Relaxed structures from a DFT study of these cases:
- a Si vacancy with added 4 H near the interface of Si4O5N2 on Si(001)
- a Si vacancy near the interface of Si4O5N2 on Si(001)

They can include metastable forms and reference structures, such as a clean host or a free molecule. Learned potentials proposed many of the starting structures, and made any amorphous part.

A periodic cell (H10N22O54Si153, charge +1, net moment 1 μB), relaxed in r2SCAN:
239
Lattice="11.5491 0 0 0 11.5491 0 -0.5436 -0.5228 28.8671" pbc="T T T"
O 10.913 7.301 0.174
O 3.299 11.327 0.307
O 0.391 11.352 0.287
Si 10.297 11.422 0.486
Si 2.197 3.557 0.645
Si 9.297 3.849 0.568
O 5.141 6.024 0.579
Si 4.564 7.536 0.641
Si 4.94 11.253 0.612
Si 5.202 3.282 0.824
Si 9.463 7.452 1.005
Si 2.264 7.593 0.997
Si 1.842 11.353 1.102
Si 9.552 1.79 1.796
O 5.538 8.071 1.835
Si 9.54 9.588 1.947
Si 5.463 5.241 2.025
Si 1.781 5.53 2
Si 5.476 1.452 2.126
Si 1.829 1.826 2.217
Si 9.365 5.52 2.224
Si 5.52 9.665 2.273
Si 1.808 9.426 2.361
Si 7.571 1.72 3.242
Si 11.343 1.861 3.391
Si 7.373 5.614 3.401
Si 11.394 5.565 3.409
Si 7.602 9.659 3.371
Si 3.633 5.564 3.486
Si 11.327 9.462 3.495
Si 3.684 1.725 3.615
Si 3.673 9.571 3.725
Si 7.472 3.651 4.702
Si 7.478 7.619 4.683
Si 7.563 -0.061 4.799
Si 11.363 3.707 4.833
Si 11.338 7.505 4.79
Si 11.346 11.453 4.763
Si 3.679 3.689 4.892
Si 3.679 7.516 4.854
Si 3.621 11.451 5.037
Si 9.389 3.704 6.116
Si 9.385 7.541 6.109
Si 1.645 -0.107 6.236
Si 9.456 -0.099 6.168
Si 1.726 3.687 6.212
Si 5.624 3.676 6.187
Si 1.715 7.539 6.165
Si 5.62 7.562 6.163
Si 5.639 11.432 6.202
Si 9.427 1.81 7.53
Si 5.627 5.628 7.522
Si 9.388 5.625 7.491
Si 1.681 9.479 7.513
Si 5.593 9.487 7.529
Si 9.415 9.488 7.481
Si 1.698 1.79 7.591
Si 5.603 1.776 7.568
Si 1.72 5.631 7.55
Si 3.622 9.504 8.843
Si 3.657 1.767 8.894
Si 7.517 1.778 8.91
Si 11.326 1.797 8.921
Si 3.676 5.636 8.883
Si 7.515 5.632 8.911
Si 11.311 5.62 8.873
Si 7.511 9.502 8.888
Si 11.322 9.492 8.873
Si 3.628 -0.155 10.249
Si 3.662 3.689 10.239
Si 7.503 3.696 10.25
Si 3.626 7.598 10.215
Si 7.508 7.582 10.241
Si 11.305 7.568 10.205
Si 7.498 -0.137 10.287
Si 11.323 -0.139 10.264
Si 11.342 3.706 10.268
Si 1.71 -0.133 11.619
Si 5.534 -0.113 11.626
Si 9.411 3.646 11.601
Si 1.743 3.659 11.608
Si 5.579 3.707 11.604
Si 1.672 7.53 11.556
Si 9.423 7.603 11.611
Si 5.555 7.68 11.565
Si 9.42 -0.151 11.662
Si 9.455 5.611 12.833
Si 5.539 5.728 12.816
Si 1.696 5.597 12.924
Si 1.656 9.451 12.899
Si 1.717 1.763 13.042
Si 5.547 1.794 13.004
Si 9.423 1.76 13.039
Si 5.682 9.559 12.996
Si 9.418 9.494 13.058
H 2.927 9.388 13.674
Si 7.495 5.768 14.048
Si 3.671 5.685 14.241
Si -0.245 5.417 14.251
Si -0.207 1.692 14.428
Si 7.466 1.725 14.37
Si 3.651 1.903 14.413
Si -0.178 9.416 14.377
Si 7.521 9.673 14.5
H 4.009 10.47 15.009
Si 7.318 3.846 15.297
Si -0.201 7.356 15.506
H 3.625 8.802 15.549
Si 7.525 7.586 15.551
Si 3.547 3.874 15.738
Si -0.176 -0.254 15.801
Si 11.244 3.582 15.835
Si 3.392 7.375 15.833
Si 3.779 0.1 15.886
Si 7.625 0.006 16.067
Si 9.047 3.854 16.777
Si 5.593 4.364 16.807
Si 9.446 7.082 16.799
Si 1.744 0.157 17.039
Si 6.019 6.649 17.029
Si 1.477 6.805 17.027
H 4.527 7.342 16.988
H 1.666 1.655 17.058
Si 1.624 4.333 17.098
Si 5.604 -0.006 17.351
N 9.273 5.426 17.437
Si 9.699 -0.047 17.48
O 8.3 2.765 17.823
O 5.355 10.107 18.184
O 1.295 7.853 18.274
O 6.01 3.919 18.363
N 9.761 7.631 18.425
O 10.261 1.114 18.527
N 5.689 1.329 18.503
O 9.472 10.23 18.466
O 1.982 3.673 18.559
O 6.452 6.862 18.556
Si 6.91 2.595 18.669
Si 9.725 6.003 18.972
Si 1.856 -0.062 19.387
Si 9.4 8.94 19.441
O 11.172 5.461 19.464
O 3.413 8.658 19.515
Si 4.432 9.931 19.54
N 3.573 -0.11 19.627
Si 1.806 8.374 19.718
Si 4.555 1.306 19.843
Si 10.872 1.315 20.043
N 1.053 1.472 19.971
Si 7.217 7.041 19.983
Si 1.933 3.019 20.054
N 7.821 8.662 20.05
N 1.206 9.989 20.093
O 7.405 2.348 20.177
N 8.542 5.903 20.174
N 3.495 2.516 20.594
O 1.392 7.092 20.708
O 7.553 -0.299 20.82
Si 0.471 5.696 20.843
O 10.398 9.014 20.769
O 5.418 9.684 20.794
O 10.596 -0.02 20.902
O 10.148 2.495 20.892
O 1.341 4.283 20.982
H 6.162 6.826 20.971
Si 7.017 9.746 21.092
Si -0.096 10.197 21.209
Si 7.054 1.184 21.283
N 5.373 1.147 21.396
Si 9.055 5.631 21.786
H 2.899 0.527 22.11
Si 3.881 1.615 22.113
N 10.783 5.858 22.055
Si 9.276 2.659 22.281
O 8.647 4.143 22.263
O 8.024 1.634 22.493
O 8.119 6.706 22.56
O 7.309 9.272 22.623
O 0.531 10.399 22.695
Si 7.238 7.814 23.338
O 5.653 7.416 23.371
O 10.229 2.431 23.552
O 3.942 2.064 23.674
Si 10.987 6.162 23.746
H 1.227 4.676 23.79
O 10.822 7.747 24.082
Si 1.018 10.901 24.192
N 0.883 5.459 24.33
O 3.235 8.088 24.335
O 2.531 -0.067 24.379
H 7.096 4.363 24.351
O 9.655 5.538 24.457
O 0.081 0.567 24.68
Si 4.714 7.507 24.69
Si 3.586 1.044 24.939
N 7.849 7.748 24.932
Si 10.5 1.677 24.955
N 0.888 9.488 25.136
N 7.119 4.952 25.172
Si 8.395 6.083 25.33
O 4.927 0.282 25.425
O 4.606 6.022 25.373
Si 10.915 8.762 25.354
O 9.798 9.924 25.421
Si 2.209 8.507 25.545
O 9.207 0.931 25.584
N 5.387 8.617 25.819
O 10.978 2.816 25.982
Si 1.364 5.557 25.987
Si 7.067 8.834 26.041
N 7.278 10.555 26.017
O 3.028 1.95 26.154
Si 5.739 5.142 26.168
O 1.821 7.087 26.226
Si 8.904 11.024 26.229
O 2.489 4.476 26.409
O 2.972 9.393 26.648
Si 5.944 -0.077 26.656
O 10.883 7.926 26.731
N 5.104 3.669 26.792
Si 3.41 3.289 27.024
N 0.016 5.269 27.025
N 8.879 6.156 26.952
Si 4.463 9.105 27.169
O 6.506 1.298 27.306
Si -0.391 3.63 27.358
O 6.298 6.037 27.415
Si 10.466 6.521 27.438
O 7.459 8.385 27.558
O 9.227 11.025 27.821
Si 6.089 2.753 27.925
N 5.108 10.541 27.879
Si 7.628 6.797 27.95
O 0.734 2.827 28.184
O 4.378 7.89 28.214
O 9.908 3.615 28.349
O 7.442 3.456 28.462
H 1.201 7.325 28.513
N 3.196 2.988 28.735

A periodic cell (H10N22O54Si153, charge +1, net moment 1 μB), relaxed in r2SCAN:
239
Lattice="11.5491 0 0 0 11.5491 0 -0.5436 -0.5228 28.8671" pbc="T T T"
O 10.913 7.292 0.163
O 0.394 11.345 0.3
O 3.305 11.322 0.324
Si 10.297 11.418 0.481
Si 2.198 3.552 0.637
Si 9.296 3.844 0.557
O 5.147 6.018 0.584
Si 4.575 7.532 0.638
Si 4.949 11.253 0.607
Si 5.2 3.277 0.81
Si 9.465 7.445 0.992
Si 2.273 7.585 0.994
Si 1.845 11.348 1.108
Si 9.556 1.787 1.799
O 5.553 8.07 1.828
Si 9.543 9.578 1.949
Si 5.471 5.232 2.025
Si 1.79 5.524 2.01
Si 5.488 1.454 2.127
Si 1.834 1.826 2.225
Si 9.374 5.515 2.22
Si 5.531 9.658 2.281
Si 1.814 9.411 2.369
Si 7.582 1.714 3.247
Si 11.35 1.854 3.392
Si 7.385 5.601 3.402
Si 11.401 5.554 3.408
Si 7.612 9.653 3.38
Si 3.644 5.55 3.488
Si 11.331 9.459 3.496
Si 3.696 1.715 3.614
Si 3.68 9.56 3.728
Si 7.485 3.644 4.71
Si 7.492 7.608 4.688
Si 7.578 -0.067 4.808
Si 11.377 3.699 4.838
Si 11.354 7.496 4.793
Si 11.36 11.446 4.772
Si 3.692 3.678 4.901
Si 3.694 7.502 4.861
Si 3.638 11.439 5.044
Si 9.407 3.692 6.119
Si 9.401 7.532 6.11
Si 1.661 -0.114 6.243
Si 9.471 -0.102 6.176
Si 1.74 3.675 6.217
Si 5.638 3.664 6.194
Si 1.73 7.531 6.168
Si 5.636 7.552 6.167
Si 5.655 11.425 6.21
Si 9.446 1.805 7.541
Si 5.639 5.618 7.528
Si 9.413 5.612 7.489
Si 1.705 9.469 7.52
Si 5.613 9.477 7.534
Si 9.439 9.479 7.482
Si 1.717 1.782 7.601
Si 5.617 1.768 7.581
Si 1.738 5.62 7.555
Si 3.672 1.756 8.91
Si 7.536 1.769 8.919
Si 11.345 1.792 8.931
Si 3.692 5.628 8.893
Si 7.541 5.612 8.901
Si 11.332 5.615 8.879
Si 3.646 9.493 8.852
Si 7.537 9.489 8.885
Si 11.344 9.485 8.877
Si 3.657 7.589 10.227
Si 7.551 7.557 10.218
Si 11.341 7.561 10.211
Si 3.65 -0.169 10.263
Si 7.525 -0.147 10.284
Si 11.349 -0.147 10.268
Si -0.181 3.703 10.277
Si 3.677 3.682 10.251
Si 7.516 3.688 10.26
Si 5.619 7.632 11.537
Si 1.729 -0.141 11.634
Si 5.572 -0.132 11.623
Si 9.432 3.643 11.604
Si 1.764 3.672 11.629
Si 5.592 3.702 11.623
Si 1.702 7.528 11.575
Si 9.453 7.592 11.607
Si 9.446 -0.166 11.664
Si 9.472 5.608 12.838
Si 5.533 5.715 12.847
Si 1.62 9.45 12.921
Si 9.44 1.75 13.033
Si 1.735 1.764 13.043
Si 5.562 1.775 13.006
Si 1.742 5.607 12.955
Si 5.754 9.51 12.973
Si 9.425 9.479 13.063
H 2.805 9.387 13.798
H 4.535 9.354 13.787
Si 7.51 5.767 14.053
Si -0.222 5.426 14.252
Si 3.681 5.764 14.313
Si -0.194 1.693 14.429
Si 7.485 1.718 14.371
Si 3.665 1.913 14.419
Si -0.197 9.394 14.39
Si 7.56 9.616 14.516
H 3.889 10.47 15.083
Si 7.329 3.841 15.289
Si -0.125 7.344 15.538
Si 7.507 7.54 15.6
Si 3.592 3.884 15.732
H 3.635 8.78 15.681
Si -0.178 -0.258 15.793
Si -0.274 3.588 15.829
Si 3.75 0.13 15.913
Si 7.623 -0.013 16.054
Si 3.707 7.357 16.079
Si 9.064 3.847 16.766
Si 5.636 4.423 16.809
Si 9.476 7.073 16.783
Si 1.623 6.812 17.016
Si 5.796 6.755 17.001
Si 1.719 0.191 17.053
H 1.576 1.682 17.078
Si 1.665 4.343 17.092
Si 5.597 0.002 17.348
N 9.293 5.416 17.42
Si 9.696 -0.049 17.478
O 8.314 2.757 17.811
O 5.354 10.123 18.19
O 1.306 7.828 18.276
O 6.045 3.942 18.359
N 9.764 7.625 18.416
O 10.264 1.107 18.528
N 5.689 1.344 18.494
O 6.311 6.939 18.544
O 9.476 10.226 18.458
O 1.987 3.662 18.556
Si 6.921 2.605 18.656
Si 9.71 6 18.959
Si 1.85 -0.058 19.392
Si 9.39 8.93 19.427
O 11.149 5.449 19.465
O 3.407 8.666 19.531
Si 4.428 9.935 19.54
N 3.568 -0.103 19.627
Si 1.802 8.369 19.713
Si 4.554 1.314 19.832
Si 7.157 7.05 19.921
Si 10.87 1.313 20.044
N 1.049 1.474 19.984
N 7.806 8.659 20.025
Si 1.929 3.022 20.053
N 8.501 5.91 20.141
N 1.194 9.988 20.084
O 7.417 2.341 20.164
N 3.492 2.519 20.597
O 1.375 7.094 20.713
O 7.555 -0.302 20.814
Si 0.456 5.696 20.831
O 10.38 9.013 20.764
O 5.413 9.691 20.797
O 10.591 -0.017 20.91
O 10.146 2.497 20.891
O 1.333 4.288 20.979
H 6.161 6.829 20.969
Si 7.015 9.741 21.073
Si -0.108 10.19 21.195
Si 7.056 1.182 21.269
N 5.375 1.153 21.387
Si 9.026 5.632 21.747
N 10.758 5.857 22.04
H 2.906 0.521 22.111
Si 3.883 1.613 22.103
O 8.631 4.146 22.244
Si 9.265 2.663 22.269
O 8.019 1.633 22.486
O 8.111 6.689 22.569
O 7.311 9.267 22.608
O 0.523 10.38 22.688
Si 7.233 7.811 23.32
O 5.646 7.418 23.368
O 10.21 2.443 23.552
O 3.94 2.058 23.671
H 1.261 4.719 23.746
Si 10.969 6.156 23.726
O 10.806 7.741 24.074
Si 1.009 10.892 24.175
H 7.078 4.378 24.333
N 0.87 5.459 24.315
O 3.228 8.091 24.336
O 2.521 -0.075 24.378
O 9.656 5.529 24.468
O 0.069 0.559 24.658
Si 4.708 7.509 24.682
Si 3.579 1.036 24.926
Si 10.494 1.674 24.939
N 7.84 7.746 24.923
N 0.88 9.484 25.133
N 7.112 4.95 25.166
Si 8.388 6.082 25.316
Si 10.907 8.755 25.341
O 4.918 0.272 25.424
O 4.598 6.026 25.373
O 9.791 9.918 25.421
Si 2.199 8.503 25.543
O 9.206 0.93 25.585
N 5.381 8.619 25.816
O 10.989 2.799 25.978
Si 1.355 5.552 25.967
Si 7.063 8.83 26.031
N 7.276 10.553 26.018
O 3.027 1.94 26.151
Si 5.734 5.144 26.159
O 1.815 7.08 26.223
Si 8.903 11.022 26.223
O 2.48 4.47 26.401
Si 5.94 -0.081 26.647
O 10.877 7.92 26.724
O 2.962 9.383 26.655
N 5.098 3.669 26.787
N 8.87 6.152 26.945
Si 3.405 3.284 27.007
N 0.01 5.262 27.014
Si 4.457 9.102 27.162
O 6.501 1.295 27.301
Si -0.394 3.624 27.344
O 6.29 6.03 27.415
Si 10.458 6.514 27.423
O 7.451 8.382 27.553
O 9.231 11.021 27.82
Si 6.085 2.752 27.912
Si 7.622 6.795 27.94
N 5.105 10.539 27.877
O 0.724 2.827 28.19
O 4.38 7.892 28.216
O 9.901 3.605 28.334
O 7.434 3.451 28.466
H 1.204 7.317 28.512
N 3.194 2.983 28.728

A periodic cell (H10N22O54Si153, charge +2), relaxed in r2SCAN:
239
Lattice="11.5491 0 0 0 11.5491 0 -0.5436 -0.5228 28.8671" pbc="T T T"
O 10.908 7.299 0.177
O 3.294 11.331 0.316
O 0.384 11.35 0.295
Si 10.29 11.422 0.481
Si 2.193 3.552 0.639
Si 9.29 3.85 0.566
O 5.135 6.022 0.583
Si 4.559 7.533 0.64
Si 4.936 11.253 0.607
Si 5.2 3.28 0.819
Si 9.457 7.449 1
Si 2.256 7.59 0.995
Si 1.835 11.352 1.104
Si 9.543 1.79 1.796
O 5.525 8.067 1.843
Si 9.53 9.585 1.942
Si 5.456 5.237 2.024
Si 1.772 5.526 2.002
Si 5.472 1.452 2.126
Si 1.819 1.829 2.222
Si 9.355 5.519 2.224
Si 5.512 9.662 2.273
Si 1.8 9.42 2.362
Si 7.566 1.72 3.24
Si 11.331 1.862 3.39
Si 7.365 5.614 3.401
Si 11.381 5.562 3.407
Si 7.595 9.66 3.367
Si 3.624 5.561 3.484
Si 11.316 9.465 3.489
Si 3.679 1.724 3.612
Si 3.665 9.571 3.723
Si 7.464 3.65 4.7
Si 7.47 7.619 4.679
Si 7.556 -0.061 4.795
Si 11.35 3.707 4.84
Si 3.671 7.514 4.849
Si 11.332 7.505 4.785
Si 11.338 11.453 4.762
Si 3.671 3.687 4.891
Si 3.614 11.45 5.036
Si 9.372 3.703 6.122
Si 9.377 7.542 6.102
Si 1.636 -0.105 6.232
Si 9.445 -0.097 6.166
Si 1.718 3.687 6.208
Si 5.619 3.675 6.184
Si 1.706 7.54 6.159
Si 5.613 7.562 6.157
Si 5.633 11.433 6.197
Si 9.419 1.803 7.538
Si 1.714 5.632 7.544
Si 5.619 5.628 7.516
Si 9.384 5.632 7.491
Si 1.672 9.481 7.504
Si 5.585 9.487 7.519
Si 9.414 9.487 7.475
Si 1.69 1.791 7.586
Si 5.593 1.774 7.565
Si 3.615 9.506 8.831
Si 3.648 1.775 8.887
Si 7.499 1.784 8.915
Si 11.32 1.8 8.92
Si 3.671 5.633 8.877
Si 7.503 5.631 8.908
Si 11.308 5.619 8.869
Si 7.501 9.501 8.879
Si 11.316 9.494 8.872
Si 3.609 -0.152 10.23
Si 3.656 3.691 10.239
Si 3.611 7.602 10.199
Si 7.524 7.589 10.233
Si 11.31 7.566 10.197
Si 7.513 -0.151 10.284
Si 11.325 -0.137 10.259
Si 7.501 3.7 10.254
Si 11.343 3.707 10.267
Si 1.706 -0.127 11.622
Si 5.505 -0.069 11.615
Si 9.414 3.648 11.599
Si 1.741 3.661 11.61
Si 5.575 3.718 11.601
Si 1.67 7.527 11.557
Si 9.43 7.597 11.61
Si 5.537 7.662 11.555
Si 9.426 -0.143 11.666
Si 9.463 5.609 12.836
Si 5.542 5.726 12.833
Si 1.699 5.596 12.928
Si 1.666 9.452 12.889
Si 5.854 9.58 12.874
Si 1.719 1.768 13.045
Si 5.553 1.818 13.017
Si 9.43 1.768 13.042
Si 9.438 9.493 13.042
H 2.946 9.387 13.656
Si 7.504 5.769 14.048
Si -0.239 5.416 14.256
Si 3.669 5.684 14.251
Si -0.202 1.694 14.434
Si 7.475 1.732 14.372
Si 3.65 1.904 14.419
Si -0.164 9.416 14.388
Si 7.54 9.678 14.533
H 4.03 10.469 14.997
Si 7.322 3.852 15.303
Si -0.195 7.354 15.511
H 3.641 8.795 15.541
Si 7.527 7.577 15.556
Si 3.55 3.873 15.746
Si -0.165 -0.25 15.804
Si 11.248 3.583 15.842
Si 3.396 7.373 15.844
Si 3.794 0.095 15.879
Si 7.635 0.025 16.078
Si 9.052 3.856 16.783
Si 5.596 4.364 16.814
Si 9.452 7.084 16.808
Si 1.758 0.146 17.041
H 1.691 1.646 17.046
Si 6.018 6.649 17.041
Si 1.478 6.807 17.038
H 4.529 7.35 16.998
Si 1.629 4.334 17.107
Si 5.607 -0.005 17.359
N 9.277 5.429 17.438
Si 9.712 -0.047 17.489
O 8.301 2.762 17.817
O 5.361 10.106 18.181
O 1.296 7.859 18.276
O 6.017 3.921 18.365
N 9.764 7.633 18.428
O 10.27 1.118 18.525
N 5.692 1.333 18.501
O 9.472 10.228 18.462
O 1.989 3.669 18.559
O 6.46 6.865 18.56
Si 6.916 2.595 18.673
Si 9.729 6.004 18.979
Si 1.863 -0.064 19.396
Si 9.402 8.941 19.448
O 11.178 5.464 19.462
O 3.417 8.658 19.509
Si 4.438 9.929 19.541
N 3.581 -0.11 19.622
Si 1.812 8.375 19.725
Si 4.56 1.307 19.847
Si 10.878 1.316 20.047
N 1.059 1.47 19.968
Si 7.221 7.04 19.994
Si 1.939 3.018 20.059
N 7.824 8.662 20.054
N 1.212 9.989 20.099
O 7.414 2.344 20.176
N 8.546 5.902 20.177
N 3.501 2.515 20.596
O 1.398 7.09 20.707
O 7.557 -0.3 20.82
Si 0.474 5.695 20.847
O 10.404 9.014 20.768
O 5.423 9.683 20.794
O 10.598 -0.022 20.896
O 10.154 2.497 20.892
O 1.343 4.281 20.98
H 6.159 6.824 20.973
Si 7.021 9.746 21.097
Si -0.092 10.198 21.214
Si 7.061 1.182 21.287
N 5.379 1.148 21.396
Si 9.057 5.629 21.791
H 2.908 0.523 22.109
Si 3.887 1.613 22.118
N 10.786 5.858 22.056
Si 9.282 2.659 22.283
O 8.648 4.141 22.263
O 8.033 1.632 22.494
O 8.117 6.707 22.556
O 7.31 9.273 22.627
O 0.528 10.403 22.699
Si 7.237 7.813 23.34
O 5.652 7.417 23.371
O 10.238 2.43 23.551
O 3.945 2.063 23.678
Si 10.988 6.161 23.749
H 1.226 4.671 23.796
O 10.822 7.745 24.084
Si 1.017 10.902 24.198
H 7.091 4.361 24.35
N 0.883 5.458 24.333
O 3.232 8.089 24.337
O 2.53 -0.068 24.378
O 9.653 5.537 24.455
O 0.082 0.567 24.691
Si 4.71 7.505 24.689
Si 3.584 1.041 24.94
N 7.847 7.744 24.934
Si 10.498 1.676 24.957
N 0.886 9.488 25.14
N 7.116 4.949 25.171
Si 8.393 6.079 25.329
O 4.924 0.279 25.429
O 4.602 6.02 25.371
Si 10.912 8.761 25.355
O 9.795 9.922 25.421
Si 2.206 8.506 25.547
O 9.201 0.93 25.578
N 5.385 8.613 25.821
O 10.965 2.817 25.986
Si 1.363 5.557 25.989
Si 7.065 8.83 26.042
N 7.275 10.551 26.019
O 3.024 1.947 26.156
Si 5.735 5.14 26.164
O 1.817 7.087 26.23
Si 8.9 11.024 26.224
O 2.487 4.476 26.415
Si 5.942 -0.08 26.656
O 10.877 7.925 26.734
O 2.969 9.391 26.653
N 5.101 3.667 26.792
Si 3.407 3.287 27.02
N 0.015 5.268 27.03
N 8.876 6.15 26.953
Si 4.461 9.102 27.168
O 6.504 1.294 27.31
Si -0.395 3.631 27.36
O 6.291 6.033 27.416
Si 10.462 6.52 27.438
O 7.457 8.382 27.56
O 9.225 11.029 27.819
Si 6.088 2.752 27.919
Si 7.623 6.793 27.946
N 5.105 10.539 27.881
O 0.73 2.823 28.182
O 4.376 7.893 28.221
O 9.913 3.619 28.364
O 7.44 3.455 28.458
H 1.191 7.326 28.512
N 3.193 2.984 28.736

A periodic cell (H10N22O54Si153, charge +2), relaxed in r2SCAN:
239
Lattice="11.5491 0 0 0 11.5491 0 -0.5436 -0.5228 28.8671" pbc="T T T"
O 10.913 7.292 0.164
O 0.393 11.345 0.313
O 3.306 11.325 0.339
Si 10.295 11.42 0.478
Si 2.197 3.55 0.632
Si 9.294 3.846 0.552
O 5.149 6.017 0.589
Si 4.58 7.532 0.637
Si 4.953 11.258 0.603
Si 5.2 3.274 0.802
Si 9.464 7.444 0.986
Si 2.276 7.583 0.99
Si 1.844 11.347 1.112
Si 9.555 1.789 1.804
O 5.557 8.072 1.83
Si 5.473 5.229 2.026
Si 1.792 5.524 2.014
Si 9.539 9.576 1.952
Si 5.492 1.457 2.132
Si 1.832 1.829 2.234
Si 9.375 5.517 2.223
Si 5.532 9.657 2.287
Si 1.813 9.403 2.374
Si 7.584 1.714 3.25
Si 11.348 1.854 3.394
Si 7.387 5.598 3.403
Si 11.402 5.551 3.407
Si 7.613 9.654 3.385
Si 3.645 5.543 3.488
Si 11.328 9.461 3.495
Si 3.697 1.713 3.614
Si 3.677 9.557 3.731
Si 7.487 3.644 4.715
Si 7.493 7.607 4.69
Si 7.58 -0.067 4.814
Si 11.377 3.7 4.843
Si 11.357 7.495 4.795
Si 11.361 11.444 4.78
Si 3.692 3.676 4.907
Si 3.697 7.496 4.864
Si 3.641 11.434 5.049
Si 9.408 3.691 6.121
Si 9.402 7.532 6.109
Si 9.471 -0.102 6.18
Si 1.741 3.673 6.219
Si 5.639 3.662 6.196
Si 1.732 7.53 6.168
Si 5.638 7.551 6.168
Si 1.663 11.434 6.246
Si 5.657 11.425 6.214
Si 9.448 1.806 7.544
Si 5.637 5.617 7.529
Si 9.416 5.612 7.488
Si 1.711 9.467 7.524
Si 5.615 9.477 7.536
Si 9.441 9.478 7.482
Si 1.719 1.781 7.606
Si 5.617 1.768 7.585
Si 1.739 5.619 7.556
Si 3.674 1.755 8.914
Si 7.538 1.768 8.918
Si 11.347 1.791 8.932
Si 3.693 5.628 8.894
Si 7.542 5.612 8.898
Si 11.333 5.615 8.877
Si 3.651 9.492 8.856
Si 7.539 9.489 8.884
Si 11.345 9.485 8.876
Si 3.658 7.587 10.228
Si 7.551 7.555 10.214
Si 11.343 7.56 10.208
Si 3.653 -0.169 10.266
Si 7.528 -0.147 10.281
Si 11.353 -0.148 10.267
Si -0.179 3.703 10.274
Si 3.676 3.683 10.251
Si 7.516 3.689 10.256
Si 5.622 7.631 11.538
Si 1.729 -0.142 11.636
Si 5.577 -0.132 11.623
Si 9.433 3.641 11.6
Si 1.763 3.673 11.63
Si 5.594 3.703 11.621
Si 1.701 7.53 11.575
Si 9.454 7.593 11.604
Si 9.449 -0.168 11.659
Si 9.473 5.607 12.83
Si 5.528 5.714 12.846
Si 1.62 9.448 12.923
Si 9.442 1.747 13.026
Si 1.737 1.764 13.041
Si 5.562 1.778 13.004
Si 1.744 5.61 12.951
Si 5.756 9.51 12.971
Si 9.426 9.479 13.059
H 2.807 9.383 13.799
H 4.533 9.357 13.778
Si 7.513 5.766 14.053
Si -0.223 5.428 14.251
Si 3.678 5.767 14.317
Si -0.194 1.691 14.429
Si 7.49 1.715 14.371
Si 3.665 1.913 14.421
Si -0.199 9.394 14.392
Si 7.563 9.616 14.515
H 3.894 10.473 15.075
Si 7.324 3.839 15.283
Si -0.124 7.343 15.536
Si 7.505 7.54 15.596
Si 3.591 3.885 15.728
H 3.633 8.784 15.677
Si -0.176 -0.258 15.791
Si -0.271 3.59 15.821
Si 3.749 0.128 15.911
Si 7.623 -0.014 16.053
Si 3.705 7.363 16.081
Si 9.062 3.846 16.769
Si 5.636 4.425 16.81
Si 9.475 7.072 16.785
Si 1.622 6.815 17.02
Si 5.795 6.76 17.003
Si 1.719 0.19 17.057
H 1.574 1.681 17.07
Si 1.666 4.344 17.097
Si 5.594 0.004 17.351
N 9.293 5.414 17.417
Si 9.699 -0.049 17.483
O 8.312 2.756 17.805
O 5.353 10.123 18.186
O 1.301 7.833 18.273
O 6.048 3.944 18.355
N 9.761 7.625 18.414
O 10.263 1.11 18.527
N 5.687 1.346 18.492
O 6.315 6.94 18.541
O 9.475 10.223 18.453
O 1.986 3.658 18.553
Si 6.919 2.604 18.658
Si 9.708 5.999 18.961
Si 1.85 -0.058 19.397
Si 9.388 8.929 19.428
O 11.148 5.449 19.46
O 3.405 8.666 19.524
Si 4.427 9.934 19.539
N 3.569 -0.103 19.623
Si 1.801 8.37 19.714
Si 4.552 1.315 19.834
Si 7.155 7.05 19.924
Si 10.87 1.314 20.047
N 1.049 1.473 19.983
N 7.805 8.659 20.024
Si 1.929 3.021 20.055
N 8.499 5.91 20.14
N 1.194 9.988 20.086
O 7.418 2.341 20.162
N 3.492 2.519 20.596
O 1.374 7.093 20.709
O 7.554 -0.302 20.81
Si 0.455 5.696 20.83
O 10.381 9.011 20.761
O 5.413 9.691 20.795
O 10.588 -0.02 20.906
O 10.145 2.498 20.89
O 1.331 4.287 20.975
H 6.156 6.828 20.967
Si 7.014 9.742 21.073
Si -0.109 10.19 21.197
Si 7.057 1.181 21.27
N 5.375 1.154 21.385
Si 9.024 5.632 21.748
N 10.758 5.858 22.037
H 2.907 0.522 22.11
Si 3.883 1.614 22.105
O 8.629 4.146 22.243
Si 9.264 2.664 22.269
O 8.02 1.632 22.486
O 8.11 6.691 22.567
O 7.311 9.268 22.608
O 0.52 10.38 22.688
Si 7.232 7.812 23.319
O 5.645 7.42 23.367
O 10.211 2.445 23.551
O 3.941 2.058 23.673
H 1.261 4.718 23.747
Si 10.969 6.157 23.724
O 10.805 7.741 24.075
Si 1.008 10.892 24.175
H 7.075 4.378 24.332
N 0.87 5.459 24.315
O 3.226 8.094 24.338
O 2.52 -0.077 24.378
O 9.656 5.529 24.467
O 0.069 0.559 24.659
Si 4.706 7.511 24.681
Si 3.578 1.034 24.924
Si 10.494 1.675 24.937
N 7.839 7.746 24.923
N 0.879 9.485 25.135
N 7.111 4.949 25.166
Si 8.388 6.082 25.313
Si 10.907 8.755 25.341
O 4.917 0.272 25.426
O 4.596 6.029 25.374
O 9.79 9.918 25.422
Si 2.197 8.504 25.544
O 9.206 0.932 25.586
N 5.381 8.62 25.817
O 10.989 2.798 25.978
Si 1.354 5.554 25.966
Si 7.063 8.83 26.03
N 7.277 10.553 26.02
O 3.026 1.937 26.152
Si 5.732 5.147 26.156
O 1.814 7.081 26.227
Si 8.903 11.024 26.219
O 2.477 4.471 26.405
Si 5.942 -0.08 26.644
O 10.875 7.923 26.726
O 2.959 9.383 26.661
N 5.097 3.671 26.786
N 8.868 6.15 26.945
Si 3.404 3.284 27
N 0.01 5.263 27.016
Si 4.457 9.103 27.16
O 6.504 1.295 27.302
Si -0.397 3.626 27.34
O 6.286 6.029 27.418
Si 10.457 6.515 27.42
O 7.45 8.383 27.554
O 9.233 11.025 27.82
Si 6.085 2.752 27.903
Si 7.62 6.794 27.934
N 5.104 10.541 27.879
O 0.718 2.826 28.193
O 4.383 7.898 28.222
O 9.9 3.604 28.335
O 7.428 3.453 28.473
H 1.202 7.319 28.511
N 3.192 2.981 28.728
